Simulation summary

1. HfTaAlC [P-3m1], neutral C vacancy (next to 6 Hf), 32-atom cell, from the pure elements: MACE-MPA-0 (machine-learned potential) E_form 2.7 eV
2. chalcopyrite ZnSnP2 [I-42d], neutral P vacancy, 32-atom cell: r²SCAN largest local magnetic moment (spin contribution) 0.086 μB
3. ordered CdS0.6Se0.4 [No. 8], (010)-oriented surface, film thickness 4.3 Å: GGA-PBE IP 5.9 eV
4. Fe2Ni3 [No. 71]: EAM (force field) (remark: without LO-TO splitting) highest optical phonon frequency at Γ 289 cm⁻¹
5. MnS [R-3m], neutral S vacancy, 28-atom cell: PW91 total spin moment per cell 0.000 μB, largest local magnetic moment (spin contribution) 4.125 μB
6. BAlAsSb [No. 160]: GGA-PBE cell parameter a 3.877 Å, c-axis lattice parameter 19.45 Å, density 4.613 g/cm³, ⟨dNN⟩ 2.249 Å, shortest nearest-neighbor distance 2.105 Å
7. WVS4 [No. 187], neutral Vac_S defect (next to 3 W), 24 atoms/cell: LDA mean density of states in a window of roughly ±0.4 eV centred on EF 0.431 states/eV per atom, spin polarization near the Fermi level -7.02 %, total spin moment per cell 2.133 μB, largest local magnetic moment (spin contribution) 0.535 μB
8. ordered GaSe0.5S0.5 [No. 156]: r²SCAN+D3(BJ) cell parameter a 3.667 Å, c-axis lattice parameter 15.74 Å, density 4.539 g/cm³, ⟨dNN⟩ 2.392 Å, mean interlayer d-spacing 7.869 Å
9. Ta2NbN3 [No. 190]: PET-OMat-S (machine-learned potential) V/N 12 A^3/atom
10. In, thin film exposing the (001) face, ca. 12 Å thick, outermost indium exchanged for silver: GGA-PBEsol (remark: doubtful) mean density of states in a window of roughly ±0.2 eV centred on EF 0.318 states/eV per atom
11. B2 NiAl, (110)-oriented surface, film thickness 16.2 Å: GGA-PBEsol ⟨dNN⟩ 2.452 Å, film thickness measured between the outermost atomic centers 14.32 Å, shortest nearest-neighbor distance 2.387 Å
12. Cd3Zn2Se4Te [Cm]: GGA-PBE bulk modulus 47 GPa
13. AlBN2 [No. 26], (010)-oriented surface, film thickness 15.0 Å: TPSS electron affinity 3.0 eV
14. CuAlHfTiO6 [No. 146]: GW (G0W0@PBEsol) calculated bandgap 2.1 eV
15. 2H-AlP, (11-20)-oriented surface, film thickness 11.7 Å: LDA calculated lowest direct bandgap 1.851 eV [experiment: bulk AlP (cubic, F-43m): smallest direct gap 3.6 eV (4.2 K, at Γ point)]
16. zircon-type HfSiO4, In_Hf defect, 1 in every 6 substituted: GGA-PBE cell parameter a 6.647 Å, c-axis lattice parameter 6.033 Å, average bond length at the dopant site (8 nearest neighbors) 2.281 Å, lattice volume change on a per-atom basis 1.253 %
17. In2ScN3 [No. 36], neutral V_In defect (site 1 of 2), 24 atoms/cell: HSEsol calculated E_LUMO − E_HOMO 0.829 eV, total spin moment per cell 3 μB, largest local magnetic moment (spin contribution) 0.707 μB
18. FeCl3 [No. 149], freestanding sheet, 2 ML: rev-vdW-DF2 cleavage energy Ecl 0.2 J m⁻²
19. ZnSiN2 [R3m], B substituting for Si, 25% B: mBJ (remark: doubtful) total spin moment per cell 1 μB
20. CuO [No. 131], (101)-oriented surface, film thickness 10.2 Å: PBE+U mean density of states in a window of roughly ±0.2 eV centred on EF 0.514 states/eV per atom
21. NiZnAl4 [No. 97]: GGA-PBEsol V/N 15 A^3/atom
22. ordered Ga0.5Al0.5As [No. 1], Sn_Al defect (site 1 of 3), 1 in every 6 substituted: PET-OMat-S (machine-learned potential) substitution energy 1.2 eV
23. PbSi2C3 [P63mc], neutral Pb vacancy, 36-atom cell, from the pure elements: AM05 (remark: doubtful: it includes the strain energy of another functional's geometry) E_form -1.0 eV
24. Mg3ZnO4 [C2/m], (010) surface, 4.5 Å film: RPBE IP 4.1 eV